First-principles data

Calculations on Rh1 Sn3 Y3 in C2/m with DFT (r2SCAN) yield a n(Sn 5p) per atom summed over filled states of 2.9 and a DOS-weighted average of E − EF over occupied Sn 5p states of -2.57 eV.

With r2SCAN+rVV10, we obtain for Bi2 La4 Se1 Sn1 in P2/m a n(Se 4p) per atom summed over filled states of 4.6 and a DOS-weighted average of E − EF over occupied Se 4p states of -3.71 eV.

Calculations on Eu3O4Br in Cmcm with DFT (r2SCAN) yield a n(Eu 5d) per atom summed over filled states of 1.2, a centroid of the occupied Eu 5d PDOS (E_VBM = 0) of -2.79 eV, a n(Eu 4f) per atom summed over filled states of 6.2, a centroid of the occupied Eu 4f PDOS (E_VBM = 0) of -1.10 eV, a n(O 2p) per atom summed over filled states of 4.8 and a centroid of the occupied O 2p PDOS (E_VBM = 0) of -2.24 eV.

With r2SCAN+rVV10, we obtain for C₁₃H₁₁NO₅S in P1̄ a n(N 2p) per atom summed over filled states of 2.9, a centroid of the occupied N 2p PDOS (E_VBM = 0) of -5.49 eV, a n(S 3p) per atom summed over filled states of 3.9 and a centroid of the occupied S 3p PDOS (E_VBM = 0) of -2.20 eV.

With r2SCAN+U, we obtain for Cr1 Nd2 O6 Sc1 in P2₁/c a n(Nd 5d) per atom summed over filled states of 1.2, a centroid of the occupied Nd 5d PDOS (E_VBM = 0) of -3.43 eV, a n(Sc 3d) per atom summed over filled states of 1.2, a centroid of the occupied Sc 3d PDOS (E_VBM = 0) of -3.47 eV, a n(Cr 3d) per atom summed over filled states of 4.1 and a centroid of the occupied Cr 3d PDOS (E_VBM = 0) of -2.08 eV.

With DFT (r2SCAN), we obtain for Ba2 Ga1 O6 Pt1 in R3̄m a n(Ga 4p) per atom summed over filled states of 0.7, a DOS-weighted average of E − EF over occupied Ga 4p states of -4.42 eV, a n(O 2p) per atom summed over filled states of 5.1 and a DOS-weighted average of E − EF over occupied O 2p states of -2.65 eV.

With DFT (r2SCAN), we obtain for C1 O1 Zr6 in P3̄1c a n(Zr 4d) per atom summed over filled states of 2.9, a DOS-weighted average of E − EF over occupied Zr 4d states of -1.54 eV, a n(C 2p) per atom summed over filled states of 3.3, a DOS-weighted average of E − EF over occupied C 2p states of -3.17 eV, a n(O 2p) per atom summed over filled states of 4.9 and a DOS-weighted average of E − EF over occupied O 2p states of -6.85 eV.

With r2SCAN+U, we obtain for Bi1 F1 O3 V1 in P2₁/c a n(O 2p) per atom summed over filled states of 4.9, a centroid of the occupied O 2p PDOS (E_VBM = 0) of -3.66 eV, a n(F 2p) per atom summed over filled states of 5.6 and a centroid of the occupied F 2p PDOS (E_VBM = 0) of -5.26 eV.